First-principles data

Within transition-state theory with Eckart tunneling on ωB97M-V//ωB97X-D3(BJ), the protolytic elimination of CH$_4$ from Nb(CH$_3$)$_3$Cl$_2$ + N$_2$H$_4$ to form Nb(NH$_2$NH)(CH$_3$)$_2$Cl$_2$ in the gas phase (remark: this method missed its lab check on rates) is found to have a log10 of the per-collision reaction probability at 100 °C in the high-pressure limit of -8.7, a log10 of the per-collision reaction probability at 200 °C in the high-pressure limit of -8.3, a log10 of the per-collision reaction probability at 300 °C in the high-pressure limit of -8.0 and a log10 of the per-collision reaction probability at 400 °C in the high-pressure limit of -7.7. Within transition-state theory with Eckart tunneling on ωB97M-V//ωB97X-D3(BJ) (ωB97X-V for some structures), the gas-phase protolysis WF6 + CH3C(O)OH → W(CH3C(O)O)F5 + HF (remark: this method missed its lab check on rates) is found to have a log10 of the per-collision reaction probability at 100 °C in the high-pressure limit of -12.2, a log10 of the per-collision reaction probability at 200 °C in the high-pressure limit of -10.7, a log10 of the per-collision reaction probability at 300 °C in the high-pressure limit of -9.7 and a log10 of the per-collision reaction probability at 400 °C in the high-pressure limit of -9.0. the oxidative addition reaction RhCl(CO) + H$_2$S → RhH(SH)Cl(CO) in the gas phase was studied in transition-state theory with Eckart tunneling on ωB97M-V//ωB97X-D3(BJ) (remark: this method missed its lab check on rates; in ωB97M-V at 300 °C it's limited by collisions, so only an upper bound; needs a change of spin, so may be far slower; another path, which needs no crossing of spins, may set the rate; overstated, as the saddle lies below the reactants; may be far slower at low pressure), where its log10(k$_∞$/k$_{coll}$) at 100 °C on the singlet surface equals 0.0, its log10(k$_∞$/k$_{coll}$) at 200 °C on the singlet surface equals 0.0, its log10(k$_∞$/k$_{coll}$) at 300 °C on the singlet surface equals -0.1 and its log10(k$_∞$/k$_{coll}$) at 400 °C on the singlet surface equals -0.3. Within transition-state theory with Eckart tunneling on ωB97M-V//ωB97X-D3(BJ), the vapour-phase ligand metathesis SiH$_2$F$_2$ + SiH$_4$ → 2 SiH$_3$F (remark: not checked against measurements) is found to have a log10 of the per-collision reaction probability at 100 °C in the high-pressure limit of -26.8, a log10 of the per-collision reaction probability at 200 °C in the high-pressure limit of -21.9, a log10 of the per-collision reaction probability at 300 °C in the high-pressure limit of -18.7 and a log10 of the per-collision reaction probability at 400 °C in the high-pressure limit of -16.5. the protolytic elimination of CH$_4$ from Si(CH$_3$)$_2$(OH)$_2$ + H$_2$O to form Si(CH$_3$)(OH)$_3$ in the gas phase was studied in transition-state theory with Eckart tunneling on ωB97M-V//ωB97X-D3(BJ) (remark: this method missed its lab check on rates), where its log10 of the per-collision reaction probability at 100 °C in the high-pressure limit equals -28.4, its log10 of the per-collision reaction probability at 200 °C in the high-pressure limit equals -23.7, its log10 of the per-collision reaction probability at 300 °C in the high-pressure limit equals -20.6 and its log10 of the per-collision reaction probability at 400 °C in the high-pressure limit equals -18.3. the gas-phase silylation reaction TaI$_5$ + Si$_2$Cl$_6$ → Ta(SiCl$_3$)I$_4$ + SiCl$_3$I was studied in transition-state theory with Eckart tunneling on ωB97M-V//ωB97X-D3(BJ) (remark: not checked against measurements), where its log10 of the per-collision reaction probability at 100 °C in the high-pressure limit equals -32.0, its log10 of the per-collision reaction probability at 200 °C in the high-pressure limit equals -26.7, its log10 of the per-collision reaction probability at 300 °C in the high-pressure limit equals -23.2 and its log10 of the per-collision reaction probability at 400 °C in the high-pressure limit equals -20.7. Within transition-state theory with Eckart tunneling on ωB97M-V//ωB97X-D3(BJ), the gas-phase ligand exchange via proton transfer InCl$_3$ + CH$_3$C(O)OH → In(CH$_3$C(O)O)Cl$_2$ + HCl (remark: this method missed its lab check on rates; overstated, as the saddle lies below the reactants) is found to have a log10 of the per-collision reaction probability at 100 °C in the high-pressure limit of -3.7, a log10 of the per-collision reaction probability at 200 °C in the high-pressure limit of -4.0, a log10 of the per-collision reaction probability at 300 °C in the high-pressure limit of -4.1 and a log10 of the per-collision reaction probability at 400 °C in the high-pressure limit of -4.2. the protolytic elimination of HF from TaF$_5$ + HBr to form TaBrF$_4$ in the gas phase was studied in transition-state theory with Eckart tunneling on ωB97M-V//ωB97X-D3(BJ) (remark: this method missed its lab check on rates), where its log10 of the per-collision reaction probability at 100 °C in the high-pressure limit equals -7.0, its log10 of the per-collision reaction probability at 200 °C in the high-pressure limit equals -6.3, its log10 of the per-collision reaction probability at 300 °C in the high-pressure limit equals -5.8 and its log10 of the per-collision reaction probability at 400 °C in the high-pressure limit equals -5.5. Within transition-state theory with Eckart tunneling on ωB97M-V//ωB97X-D3(BJ), the gas-phase abstraction SiH(N(CH3)2)3 + H → SiH(N(CH2)(CH3))(N(CH3)2)2 + H2 is found to have a log10 of the per-collision reaction probability at 100 °C in the high-pressure limit of -3.6, a log10 of the per-collision reaction probability at 200 °C in the high-pressure limit of -3.3, a log10 of the per-collision reaction probability at 300 °C in the high-pressure limit of -3.0 and a log10 of the per-collision reaction probability at 400 °C in the high-pressure limit of -2.8. the gas-phase oxygen transfer IrCl3 + N2O → IrOCl3 + N2 was studied in transition-state theory with Eckart tunneling on ωB97M-V//ωB97X-D3(BJ) (remark: this method missed its lab check on rates; needs a change of spin, so may be far slower; strong spin-orbit coupling is left out; a far lower saddle may exist), where its log_10 P$_r$ (reaction probability per collision, triplet path, HPL, 100 °C) equals -11.0, its log_10 P$_r$ (reaction probability per collision, triplet path, HPL, 200 °C) equals -9.5, its log_10 P$_r$ (reaction probability per collision, triplet path, HPL, 300 °C) equals -8.5 and its log_10 P$_r$ (reaction probability per collision, triplet path, HPL, 400 °C) equals -7.7. the reaction Pt(CH3C5H4)(CH3)3 + TiCl$_4$ → PtCl(CH3C5H4)(CH3)2 + Ti(CH$_3$)Cl$_3$ in the gas phase was studied in transition-state theory with Eckart tunneling on ωB97M-V//ωB97X-D3(BJ) (remark: not checked against measurements), where its log10 of the per-collision reaction probability at 100 °C in the high-pressure limit equals -28.4, its log10 of the per-collision reaction probability at 200 °C in the high-pressure limit equals -23.7, its log10 of the per-collision reaction probability at 300 °C in the high-pressure limit equals -20.7 and its log10 of the per-collision reaction probability at 400 °C in the high-pressure limit equals -18.5. the gas-phase protolysis Ir(acac)(cod) + (CH3)2NNH2 → Ir(CH3N(CH3)NH)(cod) + Hacac (Hacac: acetylacetone (enol), acac: acetylacetonate, cod: 1,5-cyclooctadiene) was studied in transition-state theory with Eckart tunneling on ωB97M-V//ωB97X-D3(BJ) (remark: this method missed its lab check on rates), where its log10 of the per-collision reaction probability at 100 °C in the high-pressure limit equals -16.4, its log10 of the per-collision reaction probability at 200 °C in the high-pressure limit equals -14.4, its log10 of the per-collision reaction probability at 300 °C in the high-pressure limit equals -13.0 and its log10 of the per-collision reaction probability at 400 °C in the high-pressure limit equals -12.0. Within transition-state theory with Eckart tunneling on ωB97M-V//ωB97X-D3(BJ), the gas-phase abstraction reaction of Ga(C$_2$H$_5$)$_3$ with CH$_3$ to give Ga(C$_2$H$_4$)(C$_2$H$_5$)$_2$ and CH$_4$ is found to have a log10 of the per-collision reaction probability at 100 °C in the high-pressure limit of -9.5, a log10 of the per-collision reaction probability at 200 °C in the high-pressure limit of -8.5, a log10 of the per-collision reaction probability at 300 °C in the high-pressure limit of -7.7 and a log10 of the per-collision reaction probability at 400 °C in the high-pressure limit of -7.2. Within transition-state theory with Eckart tunneling on ωB97M-V//ωB97X-D3(BJ), the protolytic elimination of HCl from GeCl$_4$ + HBr to form GeBrCl$_3$ in the gas phase (remark: this method missed its lab check on rates) is found to have a log10 of the per-collision reaction probability at 100 °C in the high-pressure limit of -22.9, a log10 of the per-collision reaction probability at 200 °C in the high-pressure limit of -18.8, a log10 of the per-collision reaction probability at 300 °C in the high-pressure limit of -16.1 and a log10 of the per-collision reaction probability at 400 °C in the high-pressure limit of -14.1. the protolytic elimination of CH$_4$ from SiCl(CH$_3$)$_2$(OH) + H$_2$O to form SiCl(CH$_3$)(OH)$_2$ in the gas phase was studied in transition-state theory with Eckart tunneling on ωB97M-V//ωB97X-D3(BJ) (remark: this method missed its lab check on rates), where its log10 of the per-collision reaction probability at 100 °C in the high-pressure limit equals -27.9, its log10 of the per-collision reaction probability at 200 °C in the high-pressure limit equals -23.3, its log10 of the per-collision reaction probability at 300 °C in the high-pressure limit equals -20.3 and its log10 of the per-collision reaction probability at 400 °C in the high-pressure limit equals -18.1. the gas-phase abstraction Ga(C2H5)3 + NH2 → Ga(CH3CH)(C2H5)2 + NH3 was studied in transition-state theory with Eckart tunneling on ωB97M-V//ωB97X-D3(BJ) (remark: overstated, as the saddle lies below the reactants), where its log10 of the per-collision reaction probability at 100 °C in the high-pressure limit equals -3.1, its log10 of the per-collision reaction probability at 200 °C in the high-pressure limit equals -3.3, its log10 of the per-collision reaction probability at 300 °C in the high-pressure limit equals -3.4 and its log10 of the per-collision reaction probability at 400 °C in the high-pressure limit equals -3.4.